- Ca2SnO4 in Pbam, +1% biaxial strain in the (100) plane: HSE06+BSE refractive index at 589 nm with excitons 2.032